Simulation summary

reaction AlCpI2* → AlI2* + (Cp)* on Al-terminated D023-ZrAl3(110); harmonic transition-state theory on r2SCAN+rVV10//rev-vdW-DF2 (remark: the same calculation in rev-vdW-DF2 missed its lab check on barriers); log10 k_fwd (s⁻¹) at 200 °C: 8.1; log10 k_fwd (s⁻¹) at 300 °C: 8.9; log10 k_fwd (s⁻¹) at 400 °C: 9.4; log10 of the site-normalized backward rate constant in s⁻¹ at unit coverages, 300 °C: 7.3; log10 of the probability of reaction per surface impingement from the gas at 300 °C: 0.0
gaseous SiBr3I, name: tribromoiodosilane; binary-encounter-Bethe (BEB) theory on G0W0 levels//ωB97X-D3(BJ) (remark: not checked against measurements); total electron ionization cross section at 100 eV: 19.0 Å²; total electron ionization cross section at 200 eV: 14.0 Å²; total electron ionization cross section at 500 eV: 7.71 Å²; total electron ionization cross section at 1000 eV: 4.55 Å²
α-cristobalite SiO2(101) surface with 4.9 single silanols/nm², etch step (*O)3SiF + H2O(g) → (*O)2SiF(OH) + *OH (H2O breaking the Si-O back bond; biaxially strained by -4%), 1.50 nm² surface cell; RPBE//r2SCAN+rVV10 (remark: not checked against measurements); adsorption energy of the pre-reaction complex (negative if exothermic): -0.36 eV; E(product) − E(separated reactants): 0.18 eV
gaseous Ir(CO), name: carbonyliridium; binary-encounter-Bethe (BEB) theory on G0W0 levels//ωB97X-D3(BJ) (remark: not checked against measurements); maximum total EI cross section: 10.6 Å²; electron kinetic energy at the ionisation cross-section peak (E_peak): 73 eV
cubic Al2Pt in Fm-3m, free-standing [100] nanowire (d = 0.82 nm), modeled as a periodic Al12Pt6 cell of 18 atoms; PBEsol on rescaled r2SCAN geometries (remark: this method missed its lab check on elements' work functions); electron work function: 4.31 eV
Si(100)-(2×1) with 0.5 ML NH2 and 0.5 ML H (one of each on every dimer, NH2 all on one side of the row), band of the Si-N stretch of NH2 bonded to Hf and Si (one mode per cell) at the reacting site after the step N-H* + HfCl4 → N-HfCl3* + HCl, cell area 1.2 nm²; PBEsol (remark: not checked against measurements; the product may have lower forms); per-cell infrared absorption intensity for light polarized normal to the surface: 11 km/mol
V_Si + 4 H near the HfSiO4/Si(001) interface, 3.1 Å below the upper HfSiO4/Si(001) interface (interface 1), in the Si; HSE06 (remark: one site in one model; includes a wider rearrangement of the stack; the defect moves or rebonds away from this site; not checked against measurements); energy change on passivation, with atoms exchanged with H2 molecules and the Fermi level at the centre of the silicon band gap (negative if energy is released): -1.46 eV
rhombohedral GaInZnO4 in R3m, Fe replacing Zn, ordered configuration, +2 charge state, 4 unpaired spins, carrier scattering excluded, defect density 1e20 cm⁻³; r2SCAN + T-matrix and Boltzmann transport (remark: this method missed its lab check on dopants that give free carriers; the defect's scattering is probably a little low; leaves out scattering by the defect's spin or reorientation; the real, disordered material conducts heat much less well); lattice contribution to the thermal conductivity in the c direction at 300 K: 15.4 W/m-K
BP (F-43m) with Ge on 3.12% of the B sites (1.3×10²¹ cm⁻³), periodic array of neutral dopants, at the undoped r2SCAN lattice, no spin-orbit coupling; HSE06 on r2SCAN geometries (remark: this method missed its lab check); calculated energy gap change of the dopant-free host with an equal number of excess electrons in a homogeneous neutralizing background: -0.033 eV; optical mass of the pristine host at the same free-electron density with compensating jellium: 0.407 m0; unscreened ωp of the jellium-compensated pristine host at equal electron concentration: 2.13 eV
adsorbate-free monoclinic HfO2(-111), one impact of a neutral 50 eV Ar atom, angle of incidence 30° (normal = 0°), 0.55 Å from Hf 1.2 Å below the top and 1.68 Å from O 0.6 Å below the top, 0 K, depth below the topmost host atom, negative for positions above it; r2SCAN molecular dynamics (remark: one trajectory, not a mean); kinetic energy (KE) of the substrate atoms at a simulation time of 24.9 fs: 12.59 eV; kinetic energy (KE) of the substrate atoms at a simulation time of 31.4 fs: 21.90 eV; kinetic energy (KE) of the substrate atoms at a simulation time of 37.6 fs: 19.68 eV; kinetic energy (KE) of the substrate atoms at a simulation time of 43.7 fs: 17.12 eV; kinetic energy (KE) of the substrate atoms at a simulation time of 55.8 fs: 14.91 eV; kinetic energy (KE) of the substrate atoms at a simulation time of 61.8 fs: 14.50 eV
reaction Ru(C6H6)(chd)* → Ru(chd)* + C6H6* on Ru(10-15), chd: 1,3-cyclohexadiene; optB88-vdW//rev-vdW-DF2 (remark: the same calculation in rev-vdW-DF2 missed its lab check; an adsorbate's ring lies on the surface, and has nearly left its metal; no saddle, as the path falls straight to the products); E_max(proposed path) − E(adsorbed reactant): 0.00 eV
cubic ordered Ga0.75Al0.25P in P-43m, Ge replacing Al, alloy with ordered site occupancies; HSE06 (remark: this method missed its lab check); highest stable charge state: 1 e; lowest thermodynamically stable charge state: 0.00 e
amorphous Ga2O3, O atom (bonded to 3 Ga at 1.86 to 1.90 Å) (the 2nd highest in coupling of 4 such), defect-free, quenched sample 7; r2SCAN with semicore states (remark: such values missed their lab check; a learned potential made the glass); ¹⁷O quadrupolar coupling constant C_Q: 6.04 MHz
C in Fd-3m, Cr on C's site, charge -1, spin 1/2, about D2d symmetry, nucleus: C with 4 C at 1.53 to 1.55 Å, 3.91 Å from the atom with the most spin, mean of 4 alike; HSE06; smallest-magnitude principal component of the carbon-13 HFC tensor: 0.58 MHz; principal ¹³C hyperfine coupling constant of intermediate magnitude: 0.64 MHz; principal ¹³C hyperfine coupling constant of largest magnitude: 1.85 MHz; part of the ¹³C hyperfine constant a_iso due to core-electron spin polarization: -0.09 MHz
O2 dissociation (O2* → 2 O*) on Ir(111) with 7.8 preadsorbed CO per nm², surface cell area 1.03 nm²; harmonic transition-state theory on RPBE//rev-vdW-DF2 (remark: any barrier to entering the layer is left out); log10(sr) at 300 °C, with sr the reactive sticking coefficient without blocking by the layer: -3.6
cubic AlNi in Pm-3m, atomic chlorine adsorbed on the (110) surface, vicinal (5 4 -1), unreconstructed, [1-11] step direction, terrace width 10.5 Å, Cl in the middle of the terrace (1 Al + 2 Ni of the terrace), 9.9 Å of step per Cl; RPBE on rescaled PBEsol geometries (remark: not checked against measurements); E − E_terrace,min, lowest of 2 distinct values: 0.01 eV; energy relative to the best terrace site, higher of 2 distinct values: 0.03 eV
solid Ti(C9H27Si4)(NMe2)3 (C9H27Si4 has SMILES C[Si](C)(C)[Si-]([Si](C)(C)C)[Si](C)(C)C), molecular solid, space group: R3c, formula units per primitive cell: 2, packing: hypothetical, from the Hf analog; rev-vdW-DF2 (remark: this method missed its lab check on differences between like compounds; probably too high, as the crystal has no thermal expansion or disorder); Δ_subS at 298 K and 1 bar: 238 J/(mol K)
MgCl2(10-14) facet, reaction Mg* + 2 Cl* + CH3COOH(g) → Mg vacancy + MgCl(CH3COO)(g) + HCl(g) at a top Mg atom (originally bonded to 5 Cl), 1.56 nm² surface cell; ωB97M-V//r2SCAN+rVV10 (remark: r2SCAN+rVV10 missed its lab check on which materials etch); overall energy of reaction per atom etched: 3.14 eV
amorphous In-Ga-Zn-O (In:Ga:Zn = 3:2:1), O atom (bonded to 1 Ga and 2 Zn; 2.97 Å from the defect) at an O vacancy (charge 0; the missing O was bonded to 1 Ga and 3 Zn; nearest metals Zn at 1.6 Å, Ga at 1.7 Å, Zn at 2.3 Å, Zn at 2.5 Å and In at 3.2 Å); LAK on r2SCAN geometries (remark: such values missed their lab check; a learned potential made the glass); ¹⁷O quadrupolar coupling constant C_Q: 4.34 MHz
bare AlN(10-10), C atom (in C6H18N3Ti; bonded to 3 H and N; C-N 1.46 Å) of the adsorbed product of the step Ti(NMe2)4 → Ti(NMe2)3* + NMe2*, coverage 1.08 per nm²; HSE06 ΔSCF on r2SCAN+rVV10 geometries (remark: its lab check passed, but had no case like this; the product may have lower forms); binding energy Eb of the carbon 1s level with respect to the vacuum level of the surface without adsorbates (calibrated to one measured line): 290.25 eV
W in Im-3m, ordered alloy with Cr on 1 of 16 W sites, neutral W15Cr cell of symmetry Pm-3m, in tension along [100], other stresses relaxed; r2SCAN (remark: run without spin, though a magnetic state lies lower at the highest stress); transverse strain along [010] at 15% tensile strain: -4.4 %; transverse strain along [010] at 17.5% tensile strain: -5.3 %; transverse strain along [010] at 20% tensile strain: -6.4 %
bixbyite In2O3 in Ia-3, defect pair of Si replacing In and Mg replacing In, charge +1, spin 1/2, on the In site with 6 O at a mean 2.18 Å and the In site with 6 O at a mean 2.19 Å, about C1 symmetry, nucleus: In with 6 O at 2.13 to 2.34 Å, 2.13 Å from the atom with the most spin; HSE06 (remark: a lower, rearranged state exists; the isotropic part lacks core polarization); principal ¹¹⁵In hyperfine coupling constant of smallest magnitude: -121 MHz; intermediate-magnitude principal value of the ¹¹⁵In hyperfine tensor: -125 MHz; ¹¹⁵In hyperfine A-tensor eigenvalue with the largest absolute value: -131 MHz
amorphous In-Zn oxide (In:Zn = 1:2), In atom (bonded to 5 O; 2.90 Å from the defect) at an O vacancy with one H 2.9 Å away (charge -1; as H on metal; the missing O was bonded to 1 In and 3 Zn; the metals nearest to the vacant site are Zn at 1.5 Å, Zn at 1.6 Å, Zn at 1.9 Å, In at 2.7 Å and In at 2.9 Å); r2SCAN (remark: such values missed their lab check, which had only other elements; a learned potential made the glass; metals trap two of the electrons, and in HSE06 such forms are almost never as stable as charge +1); ¹¹⁵In quadrupolar coupling constant C_Q: 178 MHz; quadrupolar asymmetry parameter ηQ: 0.28
Y,V:HfO2, orthorhombic Pbcn, 6.25% Y + 6.25% V on cation sites, cell and ions relaxed to zero stress, single Hf28Y2V2O64 SQS cell; r2SCAN+rVV10; V per cation: 36.26 Å3
reaction of gaseous BCl3 with Si(CH3)3(N(CH3)2) to give BCl2N(CH3)2 and SiCl(CH3)3; transition-state theory with Eckart tunneling on PBE0-D3(BJ)//ωB97X-D3(BJ) (remark: not checked against measurements; overstated, as the saddle lies below the reactants); log₁₀ of the rate coefficient in cm³ molecule⁻¹ s⁻¹ at 100 °C in the high-pressure limit: -17.1; log₁₀ of the rate coefficient in cm³ molecule⁻¹ s⁻¹ at 200 °C in the high-pressure limit: -17.0; log₁₀ of the rate coefficient in cm³ molecule⁻¹ s⁻¹ at 300 °C in the high-pressure limit: -16.9; log₁₀ of the rate coefficient in cm³ molecule⁻¹ s⁻¹ at 400 °C in the high-pressure limit: -16.8
a-Ga-Zn-O (cation ratio Ga:Zn = 1:1), Zn atom (neighbours O at 1.95, 1.99, 2.00 and 2.24 Å; nearest metal Zn at 2.76 Å; 3.96 Å from the defect) at an O vacancy (charge +2; the missing O was bonded to 2 Ga and 2 Zn; nearest metals Ga at 1.9 Å, Zn at 2.2 Å, Zn at 2.3 Å, Ga at 3.3 Å and Zn at 3.6 Å); HSE06 on r2SCAN geometries (remark: such values missed their lab check; a learned potential made the glass; includes a lasting rearrangement of the glass; the sign means little, as η is near 1); QCC C_Q for Zn-67: 24.7 MHz; quadrupolar asymmetry parameter ηQ: 0.93
bcc Mo symmetric tilt Σ9 (114)/[1-10] GB with As solute, A = 0.84 nm² per solute; PBEsol (remark: only its sign in r2SCAN was checked against measurements); ΔW_sep per solute atom (Rice-Wang), solute at the most stable site of either fracture surface, negative for embrittlement: -1.57 eV
an extra Ni atom in amorphous SiO2 with one OH group to six Si, charge +2, Fermi level at mid-gap, mean over cells' lowest sites; DD-PBE0 on r2SCAN geometries (remark: not checked against measurements; the glass is a bond-switching model); solution energy relative to a free nickel atom: -2.46 eV
cubic AlMo3 in Pm-3n, Pt replacing Mo; r2SCAN (remark: not checked against measurements); defect formation energy of dissolved Pt, chemical potentials fixed by bulk Pt and bulk Mo: 0.31 eV
aqueous conversion of [WCl2(OH)2(H2O)2] (octahedral, triplet) to [WOCl2(H2O)3] (octahedral, singlet), stoichiometry completed with H₂O(l); r2SCAN-D4/SMD//B3LYP-D4 with no outer waters (remark: not checked against measurements); ΔG°(25 °C): 48.8 kJ mol⁻¹
bare Pt(111) substrate, ordered monolayer of the phosphonic acid C7H9O3P (R-PO(OH)2 → RPO3H* + ½ H2, R = benzyl); optB88-vdW on rev-vdW-DF2 geometries (remark: not checked against measurements; a small difference, which magnifies errors; at one density or more, includes a rearrangement of the surface); differential reaction energy per molecule from 3.75 to 4.28 molecules/nm² (negative = favorable): -0.1 eV
amorphous Ga-Zn oxide (Ga:Zn = 2:1), O atom (bonded to 2 Ga and 1 Zn; 2.66 Å from the defect) at interstitial H (charge -1; as a hydroxyl; nearest metals Ga at 2.4 Å, Ga at 2.6 Å, Ga at 2.8 Å, Ga at 2.9 Å and Ga at 3.1 Å); r2SCAN (remark: such values missed their lab check; a learned potential made the glass; metals trap two of the electrons); ¹⁷O quadrupolar coupling constant C_Q: 5.56 MHz; quadrupolar asymmetry parameter ηQ: 0.83